## Pb2La4O (I4/mmm), -3.6% uniaxial strain along [100], other dimensions held
PET-OMat-S (machine-learned potential) results
strain energy: 12.96 meV/atom
uniaxial stress (+ tensile, − compressive): -3.986 GPa

## CrRbSe2O8 (P-3)
vdW-DF2 results
maximum site-projected spin moment: 2.701 μB

## HfO2 (P42/nmc)
HSE12 results
theoretical direct gap E_g,dir: 6.943 eV
experimental value: HfO2 (phase not stated): smallest direct gap 5.9 eV

## Al4Co3 (I4/mmm), +1.5% biaxial strain in the (001) plane
PBEsol results
magnetic moment: 0.34 μB/atom